Formula  Space group  System  Functional  Result
Ni₂Sr₂NaN₃  I4/mmm, #139  -  HSE06 hybrid DFT  computed Eg 0.42 eV
tetragonal SnZnNa₂S₄  -  compare: mixture  GGA-PBEsol  PBEsol equilibrium volume 24.18 Å^3/atom; formation energy calculated with the PBEsol functional -0.827 eV per atom
gadolinium oxytelluride  I4/mmm, #139  -  r²SCAN+rVV10  formation energy per atom -3.24 eV per atom
AlKRb₂F₆  Fm3̄m, #225  -  HSE06 hybrid DFT  formation energy per atom -3.30 eV per atom
IrTeBr  P3̄m1, #164  -  r2SCAN meta-GGA  magnetic moment per atom 0.00 Bohr magnetons per atom
NaSbO2(OH)2  P21/c  -  r²SCAN+rVV10  crystallographic density Dx 4.48 g cm⁻³; energy relative to competing phases 5 meV/atom; cohesive energy 4.04 eV per atom
chromium arsenate  Cmcm, #63  -  r2SCAN meta-GGA  computed smallest direct band-gap energy Eg,dir 2.19 eV
Mn₃Th₂Ge₂C₂  I4/mmm, #139  -  r2SCAN meta-GGA  cell volume per atom 16.9 Å^3/atom
HfNF  P4/nmm  -  HSE06 hybrid DFT  computed Eg 0.20 eV
FeMn₂Ca₃Ge₃  Cmme, #67  -  r2SCAN meta-GGA  maximum local magnetic moment 3.96 μ_B; saturation magnetic polarisation Js 0.00 T; energy advantage of parallel spin alignment over the best alternative arrangement -194 meV per magnetic atom
sodium hexachlorotitanate(III)  P2₁/c, #14  -  r2SCAN meta-GGA  formation energy per atom -2.02 eV per atom
WVC₂  P6₃/mmc, #194  -  GGA-PBE  cell volume per atom 9.8 Å^3/atom